Simulation summary

Q: What does PBEsol give for Mn replacing Fe in L12 FePd3 (on 1 of 8 sublattice sites)?
A: The unit cell dimension a is 3.829 Å, the average of the 12 shortest interatomic distances from the doping site is 2.723 Å and the relative change in volume per atom is 0.267 %.

Task: estimate the r²SCAN result for VPd [Pnma].
Answer: unit cell dimension a 9.263 Å, lattice parameter b 4.367 Å, lattice constant c 5.514 Å, crystallographic density D_x 9.372 g cm⁻³, average nearest-neighbour interatomic distance 2.612 Å and minimum atomic pair distance r_min 2.572 Å

Q: What does r2SCAN+rVV10 give for Pb replacing Sb (next to 6 Te) in GeSb4STe6 [P-3m1] (on 1 of 12 sublattice sites)?
A: The unit cell dimension a is 4.214 Å, the lattice constant c is 23.56 Å, the average of the 6 shortest interatomic distances from the doping site is 3.183 Å and the relative change in volume per atom is -0.094 %.

Task: estimate the HSE06 result for Mg2CdS2Se [Cmc2_1].
Answer: unit cell dimension a 12.43 Å, lattice parameter b 7.145 Å, lattice constant c 6.672 Å, crystallographic density D_x 3.410 g cm⁻³, average nearest-neighbour interatomic distance 2.489 Å and minimum atomic pair distance r_min 2.452 Å

Task: estimate the r²SCAN result for PtNi4 [I4/m].
Answer: unit cell dimension a 5.677 Å, lattice constant c 3.601 Å, crystallographic density D_x 12.30 g cm⁻³, average nearest-neighbour interatomic distance 2.483 Å and minimum atomic pair distance r_min 2.467 Å

Task: estimate the r²SCAN result for As replacing Si (3-fold site) in Hf3Ni2Si4 [C2/m] (on 1 of 12 sublattice sites).
Answer: unit cell dimension a 9.603 Å, lattice parameter b 3.915 Å, lattice constant c 7.593 Å, average of the 3 shortest interatomic distances from the doping site 2.400 Å and relative change in volume per atom 0.674 %

Q: What does r²SCAN give for Sn2Ge2Si3 [Cm]?
A: The unit cell dimension a is 7.145 Å, the lattice parameter b is 4.125 Å and the lattice constant c is 23.73 Å.

Task: estimate the PBEsol result for BaIn3Bi2 [C2/m].
Answer: unit cell dimension a 16.74 Å, lattice parameter b 5.707 Å, lattice constant c 9.424 Å, crystallographic density D_x 7.947 g cm⁻³, average nearest-neighbour interatomic distance 3.138 Å and interaxial angle β in the conventional cell 123.4 °

Q: What does PBEsol give for V substituting for Ti in Ti2In [I4/mmm] (1 in 18)?
A: The unit cell dimension a is 3.310 Å, the lattice constant c is 9.732 Å, the average of the 14 shortest interatomic distances from the doping site is 3.019 Å and the relative change in volume per atom is -0.780 %.

Q: What does r²SCAN give for Hf6ZrTi2 [P6/mmm]?
A: The unit cell dimension a is 4.904 Å, the lattice constant c is 9.173 Å, the crystallographic density D_x is 10.93 g cm⁻³, the average nearest-neighbour interatomic distance is 2.893 Å and the minimum atomic pair distance r_min is 2.831 Å.

Task: estimate the PBEsol result for Ni replacing Fe in FeIr5 [P4/mmm] (on 1 of 8 sublattice sites).
Answer: unit cell dimension a 2.696 Å, lattice constant c 11.18 Å, average of the 12 shortest interatomic distances from the doping site 2.625 Å and relative change in volume per atom -0.024 %

Q: What does HSE06 give for RbTlI2 [R-3m]?
A: The unit cell dimension a is 5.149 Å and the lattice constant c is 25.23 Å.

Q: What does r²SCAN give for F replacing N in Ti4N [Cmmm] (on 1 of 6 sublattice sites)?
A: The unit cell dimension a is 6.947 Å, the lattice parameter b is 6.968 Å, the lattice constant c is 3.021 Å, the average of the 6 shortest interatomic distances from the doping site is 2.176 Å and the relative change in volume per atom is 0.317 %.

Task: estimate the r²SCAN result for Al replacing Zn in Mg5Zn [R32] (on 1 of 8 sublattice sites).
Answer: unit cell dimension a 5.348 Å, lattice constant c 15.15 Å, average of the 12 shortest interatomic distances from the doping site 3.102 Å and relative change in volume per atom 0.321 %

Task: estimate the HSE06 result for LaBiO2Se [P2_1/m].
Answer: unit cell dimension a 6.830 Å, lattice parameter b 4.094 Å, lattice constant c 7.855 Å, crystallographic density D_x 7.249 g cm⁻³, average nearest-neighbour interatomic distance 2.463 Å and interaxial angle β in the conventional cell 106.8 °

Task: estimate the PBEsol result for EuHg [Pm-3m].
Answer: unit cell dimension a 3.797 Å, crystallographic density D_x 10.70 g cm⁻³, average nearest-neighbour interatomic distance 3.288 Å and minimum atomic pair distance r_min 3.288 Å
Experiment gives it a = 3.88 Å (CsCl type, 298 K).